First-principles data

* Ba3Sr2Mg3 (Immm, orthorhombic): r2SCAN meta-GGA (remark: metallic, and in good metals electrons carry most of the heat) bulk over shear modulus 1.46, longitudinal sound speed 3.06 km/s, transverse sound speed 1.83 km/s, mean sound speed 2.03 km/s, Debye temperature 168 K, minimum lattice thermal conductivity 0.29 W/(m K)
* La3PdPt2Sn3 (P-62m, hexagonal): r2SCAN meta-GGA (remark: metallic, and in good metals electrons carry most of the heat) bulk over shear modulus 2.24, longitudinal sound speed 3.95 km/s, transverse sound speed 2.09 km/s, mean sound speed 2.34 km/s, Debye temperature 241 K, minimum lattice thermal conductivity 0.54 W/(m K)
* BaB4S7 (Pmn2_1, orthorhombic): r2SCAN meta-GGA bulk over shear modulus 1.28, longitudinal sound speed 6.52 km/s, transverse sound speed 4.03 km/s, mean sound speed 4.44 km/s, Debye temperature 517 K, minimum lattice thermal conductivity 1.2 W/(m K)
* Mg6NiIn2 (P-62m): r2SCAN meta-GGA (remark: metallic, and in good metals electrons carry most of the heat) bulk over shear modulus 2.00, longitudinal sound speed 4.60 km/s, transverse sound speed 2.52 km/s, mean sound speed 2.81 km/s, Debye temperature 305 K, minimum lattice thermal conductivity 0.71 W/(m K)
* LaPdAl11 (C2/m, monoclinic): r2SCAN meta-GGA (remark: metallic, and in good metals electrons carry most of the heat) bulk over shear modulus 2.25, longitudinal sound speed 5.99 km/s, transverse sound speed 3.16 km/s, mean sound speed 3.53 km/s, Debye temperature 406 K, minimum lattice thermal conductivity 1.0 W/(m K)
* ScIrSn2 (Cmcm, orthorhombic): r2SCAN meta-GGA (remark: metallic, and in good metals electrons carry most of the heat) bulk over shear modulus 3.06, longitudinal sound speed 4.24 km/s, transverse sound speed 2.02 km/s, mean sound speed 2.28 km/s, Debye temperature 248 K, minimum lattice thermal conductivity 0.62 W/(m K)
* Mg2Ge3O8 (C2/m): r2SCAN meta-GGA bulk over shear modulus 2.50, longitudinal sound speed 7.13 km/s, transverse sound speed 3.64 km/s, mean sound speed 4.08 km/s, Debye temperature 558 K, minimum lattice thermal conductivity 1.7 W/(m K)
* ThHfFe2H6 (R-3m): r2SCAN meta-GGA bulk over shear modulus 1.71, longitudinal sound speed 5.17 km/s, transverse sound speed 2.96 km/s, mean sound speed 3.29 km/s, Debye temperature 470 K, minimum lattice thermal conductivity 1.4 W/(m K)
* CaHf2WO8 (Cmmm, orthorhombic): r2SCAN meta-GGA bulk over shear modulus 2.21, longitudinal sound speed 6.37 km/s, transverse sound speed 3.38 km/s, mean sound speed 3.78 km/s, Debye temperature 483 K, minimum lattice thermal conductivity 1.3 W/(m K)
* TlC3H2Se (P-1, triclinic): r2SCAN meta-GGA bulk over shear modulus 2.06, longitudinal sound speed 2.40 km/s, transverse sound speed 1.30 km/s, mean sound speed 1.46 km/s, Debye temperature 173 K, minimum lattice thermal conductivity 0.44 W/(m K)
* CaRu2O6 (Pnma, orthorhombic): r2SCAN meta-GGA bulk over shear modulus 1.76, longitudinal sound speed 7.02 km/s, transverse sound speed 3.99 km/s, mean sound speed 4.43 km/s, Debye temperature 583 K, minimum lattice thermal conductivity 1.6 W/(m K)
* β-pentalithium aluminate: r2SCAN meta-GGA bulk over shear modulus 1.56, longitudinal sound speed 8.46 km/s, transverse sound speed 4.98 km/s, mean sound speed 5.52 km/s, Debye temperature 784 K, minimum lattice thermal conductivity 2.3 W/(m K)
* Ca3Au4 (R-3, rhombohedral): r2SCAN meta-GGA (remark: metallic, and in good metals electrons carry most of the heat) bulk over shear modulus 3.29, longitudinal sound speed 2.97 km/s, transverse sound speed 1.38 km/s, mean sound speed 1.56 km/s, Debye temperature 163 K, minimum lattice thermal conductivity 0.39 W/(m K)
* Ta2VFe3 (R-3m, rhombohedral): r2SCAN meta-GGA (remark: metallic, and in good metals electrons carry most of the heat) bulk over shear modulus 2.27, longitudinal sound speed 5.28 km/s, transverse sound speed 2.78 km/s, mean sound speed 3.11 km/s, Debye temperature 387 K, minimum lattice thermal conductivity 1.1 W/(m K)
* TlHfPS5 (P-1, triclinic): r²SCAN+rVV10 bulk over shear modulus 1.89, longitudinal sound speed 2.64 km/s, transverse sound speed 1.47 km/s, mean sound speed 1.64 km/s, Debye temperature 167 K, minimum lattice thermal conductivity 0.36 W/(m K)
* MoSi2-type FeAl2: r2SCAN meta-GGA bulk over shear modulus 1.05, longitudinal sound speed 7.72 km/s, transverse sound speed 5.00 km/s, mean sound speed 5.49 km/s, Debye temperature 702 K, minimum lattice thermal conductivity 1.8 W/(m K)
* Hf2Zn3Ga3 (Pmmm, orthorhombic): r2SCAN meta-GGA (remark: metallic, and in good metals electrons carry most of the heat) bulk over shear modulus 1.49, longitudinal sound speed 4.77 km/s, transverse sound speed 2.84 km/s, mean sound speed 3.14 km/s, Debye temperature 371 K, minimum lattice thermal conductivity 0.91 W/(m K)
* Sr3La4O9 (Cc, monoclinic): r2SCAN meta-GGA bulk over shear modulus 2.18, longitudinal sound speed 5.11 km/s, transverse sound speed 2.73 km/s, mean sound speed 3.05 km/s, Debye temperature 358 K, minimum lattice thermal conductivity 0.91 W/(m K)
* silver(I) tellurate (Ag2TeO4) (C2/m, monoclinic): r2SCAN meta-GGA bulk over shear modulus 3.62, longitudinal sound speed 4.53 km/s, transverse sound speed 2.04 km/s, mean sound speed 2.30 km/s, Debye temperature 287 K, minimum lattice thermal conductivity 0.85 W/(m K)
* Ta3W2Fe (P4/mmm, tetragonal): r2SCAN meta-GGA (remark: metallic, and in good metals electrons carry most of the heat) bulk over shear modulus 2.70, longitudinal sound speed 4.61 km/s, transverse sound speed 2.29 km/s, mean sound speed 2.58 km/s, Debye temperature 304 K, minimum lattice thermal conductivity 0.80 W/(m K)
* HfMnIr2 (P4/mmm, tetragonal): r2SCAN meta-GGA (remark: metallic, and in good metals electrons carry most of the heat) bulk over shear modulus 2.17, longitudinal sound speed 4.65 km/s, transverse sound speed 2.48 km/s, mean sound speed 2.78 km/s, Debye temperature 331 K, minimum lattice thermal conductivity 0.86 W/(m K)
* NiV2S6 (C2/m, monoclinic): r²SCAN+rVV10 (remark: metallic, and in good metals electrons carry most of the heat) bulk over shear modulus 1.75, longitudinal sound speed 4.71 km/s, transverse sound speed 2.68 km/s, mean sound speed 2.98 km/s, Debye temperature 345 K, minimum lattice thermal conductivity 0.85 W/(m K)
* PrPdP (P6_3/mmc, hexagonal): r2SCAN meta-GGA (remark: metallic, and in good metals electrons carry most of the heat) bulk over shear modulus 2.23, longitudinal sound speed 4.95 km/s, transverse sound speed 2.62 km/s, mean sound speed 2.93 km/s, Debye temperature 318 K, minimum lattice thermal conductivity 0.75 W/(m K)
* Mn2Pt3Cu3 (Pmmm, orthorhombic): r2SCAN meta-GGA (remark: metallic, and in good metals electrons carry most of the heat) bulk over shear modulus 2.44, longitudinal sound speed 4.56 km/s, transverse sound speed 2.35 km/s, mean sound speed 2.63 km/s, Debye temperature 327 K, minimum lattice thermal conductivity 0.90 W/(m K)
* Sr2MgCu3Sb4 (P-4m2, tetragonal): r2SCAN meta-GGA (remark: metallic, and in good metals electrons carry most of the heat) bulk over shear modulus 2.04, longitudinal sound speed 4.04 km/s, transverse sound speed 2.20 km/s, mean sound speed 2.45 km/s, Debye temperature 254 K, minimum lattice thermal conductivity 0.57 W/(m K)
* C12H10Br4 (P-1, triclinic): r²SCAN+rVV10 bulk over shear modulus 1.92, longitudinal sound speed 2.80 km/s, transverse sound speed 1.55 km/s, mean sound speed 1.73 km/s, Debye temperature 224 K, minimum lattice thermal conductivity 0.62 W/(m K)
* Ca6Zn5Ga (Cmmm): r2SCAN meta-GGA (remark: metallic, and in good metals electrons carry most of the heat) bulk over shear modulus 1.43, longitudinal sound speed 4.48 km/s, transverse sound speed 2.69 km/s, mean sound speed 2.98 km/s, Debye temperature 306 K, minimum lattice thermal conductivity 0.65 W/(m K)
* LaPO (Cmcm, orthorhombic): r2SCAN meta-GGA (remark: metallic, and in good metals electrons carry most of the heat) bulk over shear modulus 1.82, longitudinal sound speed 5.06 km/s, transverse sound speed 2.85 km/s, mean sound speed 3.17 km/s, Debye temperature 353 K, minimum lattice thermal conductivity 0.84 W/(m K)
* Sr2PdCuAl4 (Amm2, orthorhombic): r2SCAN meta-GGA (remark: metallic, and in good metals electrons carry most of the heat) bulk over shear modulus 1.50, longitudinal sound speed 4.95 km/s, transverse sound speed 2.94 km/s, mean sound speed 3.26 km/s, Debye temperature 346 K, minimum lattice thermal conductivity 0.77 W/(m K)
* C14H14N4O4 (P-1, triclinic): r²SCAN+rVV10 bulk over shear modulus 2.03, longitudinal sound speed 4.57 km/s, transverse sound speed 2.49 km/s, mean sound speed 2.78 km/s, Debye temperature 398 K, minimum lattice thermal conductivity 1.2 W/(m K)
* Zr2IrP (P21/m): r2SCAN meta-GGA (remark: metallic, and in good metals electrons carry most of the heat) bulk over shear modulus 2.19, longitudinal sound speed 5.37 km/s, transverse sound speed 2.86 km/s, mean sound speed 3.20 km/s, Debye temperature 362 K, minimum lattice thermal conductivity 0.89 W/(m K)
* LiBa4CuO4(CO3)2 (I-42m, tetragonal): r2SCAN meta-GGA bulk over shear modulus 2.07, longitudinal sound speed 4.89 km/s, transverse sound speed 2.65 km/s, mean sound speed 2.96 km/s, Debye temperature 365 K, minimum lattice thermal conductivity 0.97 W/(m K)